{"compound": "ordered GaSe0.75S0.25", "space_group": "P3m1, no. 156", "system": "neutral Ga monovacancy (site 1 of 8), 48-atom supercell, elemental reference states", "method": "PET-OMat-S (machine-learned potential)", "remark": "doubtful: it includes the strain energy of another functional's geometry", "E_form [eV]": 1.96}
{"compound": "Sc4COCl4", "system": "nanosheet", "method": "DFT-PBEsol", "DOS within ~0.4 eV of EF [states/eV per atom]": 0.268}
{"compound": "GeSb2Se2Te2", "space_group": "R3m, no. 160", "system": "nanosheet, layer number N = 1", "method": "rev-vdW-DF2", "mean nearest-neighbor separation [Å]": 2.893, "vertical distance between the top and bottom atoms [Å]": 10.62, "cell parameter a [Å]": 4.125}
{"compound": "Ca2NCl", "space_group": "R-3m, no. 166", "system": "substitutional Si on the N site, 1 in every 7 substituted", "method": "DFT-PBEsol", "total spin moment ms of the cell [μ_B]": 1, "largest on-site spin moment [μ_B]": 0.309}